transition-state theory on r2SCAN+rVV10 (no better than guessing on published processes) gives the initial uptake of (ethylcyclopentadienyl)(pyrrolyl)ruthenium with no inhibitor on bare Ru(0001) surface relative to amorphous Al2O3 with 7.2 OH nm⁻² (partial pressure of the precursor: 10 Pa) (remark: this method missed its lab check on sticking probabilities; first steps on ideal surfaces, not a film's selectivity; one patch of a glass that a learned potential made; the limits are for a further step that takes 1 s or no time; the slab has a lower form; this approach missed its lab check on selectivity; uptake on Al2O3 is rough; uptake on Ru(0001) may be too high) a lower limit of log10 of the uptake rate on Ru(0001) over that on Al2O3 (250 °C) of 0.0, a lower limit of log10 of the uptake rate on Ru(0001) over that on Al2O3 (350 °C) of 0.0, a upper limit of log10 of the uptake rate on Ru(0001) over that on Al2O3 (250 °C) of 4.9 and a upper limit of log10 of the uptake rate on Ru(0001) over that on Al2O3 (350 °C) of 4.9.